First-principles data

| crystal | symmetry | system | measured | theory | result |
|---|---|---|---|---|---|
| 2H-vanadium diselenide | P6<sub>3</sub>/mmc | - | - | r2SCAN+rVV10 | volumetric mass density 5.61 g cm⁻³; ΔE vs. competing phases 6 meV/atom; cohesive energy (E<sub>coh</sub>) 4.30 eV/atom |
| BeAl<sub>2</sub>SiN<sub>4</sub> | Pna2<sub>1</sub> | - | - | r²SCAN | volumetric mass density 3.27 g cm⁻³; ΔE vs. competing phases 28 meV/atom; cohesive energy (E<sub>coh</sub>) 5.84 eV/atom |
| BaZr<sub>12</sub>Al<sub>2</sub>Ge | Cmcm | - | - | r²SCAN | volumetric mass density 6.05 g cm⁻³; ΔE vs. competing phases 79 meV/atom; cohesive energy (E<sub>coh</sub>) 5.31 eV/atom; DOS at the Fermi level 0.89 per eV per atom |
| EuCo5 | P6/mmm | - | - | r²SCAN | volumetric mass density 8.68 g cm⁻³; cohesive energy (E<sub>coh</sub>) 4.26 eV/atom; DOS at the Fermi level 0.877 per eV per atom |
| TlV<sub>4</sub>Se<sub>4</sub>S<sub>4</sub> | Cm | - | - | r²SCAN | volumetric mass density 4.44 g cm⁻³; ΔE vs. competing phases 34 meV/atom; cohesive energy (E<sub>coh</sub>) 4.22 eV/atom; DOS at the Fermi level 0.08 per eV per atom |
| ordered AlAs<sub>0.5</sub>P<sub>0.5</sub> | P-4m2 | - | - | r²SCAN | volumetric mass density 3.06 g cm⁻³; ΔE vs. competing phases 7 meV/atom; cohesive energy (E<sub>coh</sub>) 4.04 eV/atom |
| BaFe(SO<sub>4</sub>)<sub>2</sub> | P-1 | - | - | r2SCAN+U | volumetric mass density 3.90 g cm⁻³; ΔE vs. competing phases 17 meV/atom |
| B14C12N13 | P-3 | - | - | r²SCAN | volumetric mass density 2.14 g cm⁻³; ΔE vs. competing phases 28 meV/atom; cohesive energy (E<sub>coh</sub>) 7.06 eV/atom |
| Re2Fe | I4/mmm | no spin | - | r²SCAN | volumetric mass density 17.75 g cm⁻³; cohesive energy (E<sub>coh</sub>) 5.99 eV/atom; DOS at the Fermi level 2.585 per eV per atom |
| NaDySe<sub>2</sub> | R-3m | - | - | r2SCAN+rVV10 | volumetric mass density 5.70 g cm⁻³; ΔE vs. competing phases -150 meV/atom |
| PrNiSiN | P4/nmm | - | - | r²SCAN | volumetric mass density 6.75 g cm⁻³; ΔE vs. competing phases -49 meV/atom; DOS at the Fermi level 0.44 per eV per atom |
| rock-salt ScAs | Fm-3m | - | cohesive energy 945 kJ/mol (heats of formation) | r²SCAN | volumetric mass density 4.85 g cm⁻³; ΔE vs. competing phases -408 meV/atom; cohesive energy (E<sub>coh</sub>) 5.04 eV/atom; DOS at the Fermi level 0.11 per eV per atom |
| bismuth vanadate | I4<sub>1</sub>/acd | - | BiVO4 (pucherite, Pbcn): density 6.63 g/cm³ (calculated from unit cell, X-ray) | PBEsol | volumetric mass density 6.40 g cm⁻³; ΔE vs. competing phases 27 meV/atom |
| Ba<sub>2</sub>LaCu<sub>2</sub>TaO<sub>9</sub> | P4/mmm | - | - | r²SCAN | volumetric mass density 7.59 g cm⁻³; ΔE vs. competing phases 25 meV/atom; cohesive energy (E<sub>coh</sub>) 5.78 eV/atom; DOS at the Fermi level 0.06 per eV per atom |
| 1T-HfS2 | P-3m1 | - | density 6 g/cm³ (hexagonal) | r2SCAN+D4 | volumetric mass density 5.89 g cm⁻³; ΔE vs. competing phases -90 meV/atom |
| SnSb<sub>2</sub>Te<sub>4</sub> | R-3m | - | density 6.493 g/cm³ (trigonal, calculated from lattice parameters) | optB86b-vdW | volumetric mass density 6.37 g cm⁻³; ΔE vs. competing phases 1 meV/atom |
| Pt<sub>2</sub>Sn<sub>3</sub> | P6<sub>3</sub>/mmc | - | - | r²SCAN | volumetric mass density 11.48 g cm⁻³; ΔE vs. competing phases -6 meV/atom; cohesive energy (E<sub>coh</sub>) 4.74 eV/atom; DOS at the Fermi level 0.30 per eV per atom |
| Cs<sub>2</sub>CuPdI<sub>5</sub> | P4/mmm | - | - | r²SCAN | volumetric mass density 4.98 g cm⁻³; ΔE vs. competing phases 61 meV/atom; cohesive energy (E<sub>coh</sub>) 2.63 eV/atom |
| Sr3Ti2O7 | Pmm2 | - | - | r2SCAN+U | volumetric mass density 4.62 g cm⁻³ |
| Cs<sub>4</sub>SrHgF<sub>8</sub> | P4/mbm | - | - | r²SCAN | volumetric mass density 4.98 g cm⁻³; ΔE vs. competing phases 11 meV/atom; cohesive energy (E<sub>coh</sub>) 3.78 eV/atom |
| Ag2In8Sb4As3Te3 | C2 | - | - | r²SCAN | volumetric mass density 5.68 g cm⁻³; ΔE vs. competing phases 57 meV/atom; cohesive energy (E<sub>coh</sub>) 2.79 eV/atom; DOS at the Fermi level 0.18 per eV per atom |
| BiV<sub>2</sub>O<sub>4</sub> | Cc | - | - | r²SCAN | volumetric mass density 5.82 g cm⁻³; ΔE vs. competing phases 84 meV/atom; cohesive energy (E<sub>coh</sub>) 5.47 eV/atom; DOS at the Fermi level 0.19 per eV per atom |
| Nb2Mo7RuB10 | P1 | - | - | r²SCAN | volumetric mass density 8.48 g cm⁻³; ΔE vs. competing phases 38 meV/atom; cohesive energy (E<sub>coh</sub>) 6.57 eV/atom; DOS at the Fermi level 0.37 per eV per atom |
| MgMo3Te4 | P-1 | - | - | r²SCAN | volumetric mass density 6.75 g cm⁻³; cohesive energy (E<sub>coh</sub>) 3.89 eV/atom |
| Zr<sub>20</sub>SnSb<sub>12</sub>N<sub>3</sub> | P-31m | - | - | r²SCAN | volumetric mass density 7.68 g cm⁻³; ΔE vs. competing phases 56 meV/atom; cohesive energy (E<sub>coh</sub>) 5.45 eV/atom; DOS at the Fermi level 0.54 per eV per atom |
| Na<sub>4</sub>Mn<sub>11</sub>O<sub>24</sub> | P1 | - | - | r2SCAN+U | volumetric mass density 4.14 g cm⁻³; ΔE vs. competing phases 49 meV/atom |
| Ag3Fe3Ga2Se8 | P-4 | - | - | r²SCAN | volumetric mass density 5.44 g cm⁻³; ΔE vs. competing phases 52 meV/atom; cohesive energy (E<sub>coh</sub>) 3.44 eV/atom; DOS at the Fermi level 0.40 per eV per atom |
| YGaSe<sub>2</sub> | R-3m | - | - | r2SCAN+rVV10 | volumetric mass density 5.05 g cm⁻³; ΔE vs. competing phases 130 meV/atom; cohesive energy (E<sub>coh</sub>) 4.60 eV/atom |
| Zr<sub>2</sub>CdB<sub>3</sub> | P-3m1 | - | - | r²SCAN | volumetric mass density 6.85 g cm⁻³; ΔE vs. competing phases 13 meV/atom; cohesive energy (E<sub>coh</sub>) 5.99 eV/atom; DOS at the Fermi level 0.17 per eV per atom |
| gallium arsenate | P2<sub>1</sub>/c | - | GaAsO4 (hexagonal, P3121): density 4.2 g/cm³ | r²SCAN | volumetric mass density 4.83 g cm⁻³; ΔE vs. competing phases 24 meV/atom; cohesive energy (E<sub>coh</sub>) 4.47 eV/atom |
| Th<sub>2</sub>Ni<sub>3</sub> | Cmcm | - | - | r²SCAN | volumetric mass density 10.92 g cm⁻³; ΔE vs. competing phases 9 meV/atom; cohesive energy (E<sub>coh</sub>) 5.54 eV/atom; DOS at the Fermi level 0.83 per eV per atom |
| Pd | Fm-3m | - | density 12.02 g/cm³ (wrought metal), cohesive energy 93 kcal/mol (heat of atomization) | r²SCAN | volumetric mass density 11.80 g cm⁻³; cohesive energy (E<sub>coh</sub>) 4.10 eV/atom; DOS at the Fermi level 1.379 per eV per atom |